Computed values

At the r²SCAN level, BaLa2Sc2Si2S (space group P4/mmm, #123) shows a crystal density of 4.42 g/cm³, a cohesive energy (E_coh) of 4.85 eV per atom and a N(EF) of 0.849 per eV per atom.